Calculated properties

Crystal	Symmetry	Case	Method	Remark	Result
CsAlTe2	C2/c	-	r²SCAN	-	conduction-band effective mass 0.70 m_0
WPtRh	I4mm	-	r²SCAN	-	cell volume per atom 14.9 Å3/atom
GaRh3	P6_3/mmc, hexagonal	-	PET-MAD-S 1.6 (machine-learned potential)	-	cell volume per atom 13.8 Å3/atom
ordered CsK0.5Rb0.5PtC2	Cm, monoclinic	-2% biaxial strain parallel to (010)	PET-OMat-S (machine-learned potential)	-	lowest zone-centre optic mode frequency (negative when imaginary) 10.47 cm⁻¹
O2RbSb	C2/c, monoclinic	-	r2SCAN+D3(BJ)-ATM	-	calculated energy gap 2.56 eV
S2Sb2Te	R-3m, rhombohedral	-	TM	-	calculated minimum direct band gap 0.817 eV
GeLu2MgO6	R3, rhombohedral	+2.4% biaxial strain parallel to (0001)	r²SCAN	without LO-TO splitting	maximum zone-center phonon frequency (no LO-TO splitting) 657 cm⁻¹
BiBr6MgTl	P312, trigonal	-	r2SCAN0	-	calculated energy gap 4.79 eV
Al4Pb4Sc3Y	Cm, monoclinic	keeping the YSc3Al4Ge4 lattice	rev-vdW-DF2	-	density of states N(E) averaged over approximately E_F ± 0.4 eV 0.339 states/eV per atom
TaRuRhCu	Pmmm	-	HISS	-	density of states N(E) averaged over approximately E_F ± 0.2 eV 0.492 states/eV per atom; mean Fermi speed 4.588 10⁵ m/s
NiSi4Ti	P4/mmm, tetragonal	-1.6% biaxial strain parallel to (100)	PBEsol	-	density of states N(E) averaged over approximately E_F ± 0.2 eV 0.352 states/eV per atom; Drude ħω_p (rms average over x, y and z) 4.112 eV; orientationally averaged ρλ figure of merit 15.50 10⁻¹⁶ Ω m²; energy difference ΔE with respect to the unstrained lattice 6.609 meV/atom; direction-averaged in-plane stress σ_ip (positive for tension) -4.608 GPa
Fe2Pd5Pt	I4/mmm, tetragonal	-	r²SCAN	-	theoretical density 12.07 g/cm³; nearest-neighbor distance averaged over all atoms 2.724 Å; lattice parameter a 5.448 Å; unit-cell parameter c 7.775 Å; mean Pt–neighbor distance (12 nearest neighbors) 2.732 Å; mean Pd–neighbor distance (12 nearest neighbors) 2.732 Å
ordered Ga0.5Al0.5Se0.5S0.5	P3m1, trigonal	-	HSE06+D3	-	lattice parameter a 3.668 Å; unit-cell parameter c 8.108 Å; theoretical density 3.652 g/cm³; nearest-neighbor distance averaged over all atoms 2.384 Å; mean Ga–neighbor distance (4 nearest neighbors) 2.451 Å
Na2P2Th	P-3m1, trigonal	-	LDA+SOC	doubtful	hole effective mass m_h* harmonically averaged over directions 1.175 m_0
Ag2GeS2Se2Sr	C2, monoclinic	-	PBEsol	-	E_f -0.71 eV atom⁻¹
double perovskite La2NaO6Ta	-	+2% axial strain in the [100] direction	PBEsol	-	static relative permittivity 30.0
CN2Ti6Zr3	C2/m, monoclinic	+1.6% biaxial strain parallel to (001)	r2SCAN+SOC	-	cell volume per atom 15.7 Å3/atom
Ag4O3S3	P1, triclinic	-1% biaxial strain parallel to (100)	PBEsol	without LO-TO splitting	maximum zone-center phonon frequency (no LO-TO splitting) 524 cm⁻¹
ordered Ga0.2Al0.8P	I-4, tetragonal	-1.6% biaxial strain parallel to (001)	PBEsol	without LO-TO splitting	maximum zone-center phonon frequency (no LO-TO splitting) 446 cm⁻¹
KRhSe2	R3m, rhombohedral	+1.5% biaxial strain parallel to (0001)	HSE06	-	lowest zone-centre optic mode frequency (negative when imaginary) 96.20 cm⁻¹
CuAu-ordered CuGaS2	P-4m2, tetragonal	-	PET-OMAD-S+D3(BJ) (machine-learned potential)	-	G_VRH 33.04 GPa; E_Hill 88.48 GPa; C11 145.6 GPa; C12 50.20 GPa; C13 78.26 GPa; C33 119.5 GPa
C2VW	Amm2, orthorhombic	-	PET-OMat-S (machine-learned potential)	-	E_f -0.22 eV atom⁻¹
NbPdWZr	Immm, orthorhombic	+2% axial strain in the [010] direction	r2SCAN+D3(BJ)-ATM	-	cell volume per atom 17.3 Å3/atom
Ca5Mg	P-62m	-	r²SCAN	-	cell volume per atom 39.0 Å3/atom